Computed values

CaCoF$_{4}$ (001) surface in I4$_{1}$/a, no. 88, 8.2 Å thick by DFT-r2SCAN -> surface energy 0.6 J m-2
rock-salt CdO, fluorine substituting for oxygen, 1 out of 16 by DFT-PBEsol -> density of states within about 0.4 eV of the Fermi energy 0.037 states/eV per atom
HfTiNb$_{2}$Ge$_{2}$ in I4mm, no. 107 by PET-OMat-S (machine-learned potential) -> arithmetic mean of the Voigt and Reuss shear moduli 61.68 GPa, Young's modulus (Voigt–Reuss–Hill average) 161.8 GPa, elastic stiffness c11 191.9 GPa, elastic stiffness c12 142.4 GPa, elastic stiffness c13 84.15 GPa, elastic stiffness c33 288.7 GPa
Mg$_{3}$Ag$_{2}$Ga$_{9}$ in C2/m, no. 12, copper substituting for silver, 1 out of 4 by DFT-PBEsol -> ΔE$_{sub}$ -0.1 eV